Simulation summary

## TaAs (I41md), free-standing 0.44 nm diameter [100] nanowire, 3 atoms per repeat, as TaAs2
r2SCAN results
remark: the relaxation wasn't fully converged; magnetic here, unlike the bulk, perhaps spuriously
mean change in bond length after relaxation, relative to the as-cut structure: -3.3 %
maximum wire width measured from nucleus to nucleus: 2.6 angstrom

## monoclinic hafnium(IV) oxide, Hf self-interstitial (Hf<sub>i</sub>), ground-state configuration in each charge state
HSE06 results
remark: the supercell may bias an open shell's anisotropy; not checked against measurements
CTL (+3/+2) referenced to the valence band edge, cell volume changed hydrostatically by -1.5%: 3.902 eV
CTL (+3/+2) referenced to the valence band edge, cell volume changed hydrostatically by +1.5%: 4.034 eV
thermodynamic transition level ε(+3/+2) relative to the valence band maximum under -2% biaxial strain in the (001) plane: 3.915 eV
ε(+3/+2) − E<sub>VBM</sub> under [100] uniaxial stress at -1% strain: 3.936 eV
ε(+3/+2) − E<sub>VBM</sub> under [100] uniaxial stress at +1% strain: 3.979 eV

## the gas-phase dissociative ionization e⁻ + PMe2(NEt2) → PMe(NEt2)⁺ + CH3 + 2 e⁻
B2GP-PLYP-D3(BJ)//ωB97X-D3(BJ) results
remark: not checked against measurements
thermochemical threshold E<sub>th</sub>(0 K): 8.82 eV

## bare TiN(100), reaction WF6 → WF5* + F* at a full inhibitor layer of bis(dimethylamino)dimethylsilane (bound by SiMe2(NMe2)2 → SiC4H12N* + C2H6N*; 1.1 per nm²), less one molecule per cell,, 1.78 nm² cell
r²SCAN+rVV10 results
remark: its electronic state is in doubt
net Bader charge of the reacting Ti atom at the TS: 1.89 e
net Bader charge of the reacting W atom at the TS: 2.46 e
net Bader charge of the reacting F atom at the TS: -0.75 e